Simulation summary

Crystal; Symmetry; Case; Functional; Result
Sn2Ag4Ba3; C2/m; -; GGA-PBEsol; "a-axis lattice constant 12.38 Å; lattice parameter b 4.802 Å; c-axis length 9.450 Å; crystal density 6.525 g/cm^3; mean nearest-neighbor separation 3.013 Å; conventional unit-cell parameter β 101.7 degrees"
ordered Ga0.4Al0.6P; C2; -; r²SCAN; "a-axis lattice constant 12.22 Å; lattice parameter b 5.464 Å; c-axis length 8.639 Å"
Sn2Pb2MgSe5; Imm2; -; r²SCAN; "a-axis lattice constant 4.196 Å; lattice parameter b 6.042 Å; c-axis length 21.31 Å"
ordered Cd1.5Zn6.5AuSe6Te3; Cm; middle dopant–dopant configuration; r²SCAN; "a-axis lattice constant 15.44 Å; lattice parameter b 12.50 Å; c-axis length 10.01 Å; minimum Au–Au separation 5.088 Å"